Calculated properties

We ran r²SCAN+rVV10 on the reaction O-AlEt2* + H2O → O-AlEt(OH)* + C2H6 (co-reactant's ligand exchange; following O-H* + AlEt3 → O-AlEt2* + C2H6; the grafted Al is bonded to one O and one OH of the surface) on α-cristobalite SiO2(101) with 4.9 single silanols per nm² (1.63 nm² cell) and found that its lower bound on the transition state's imaginary frequency is 1128 cm-1.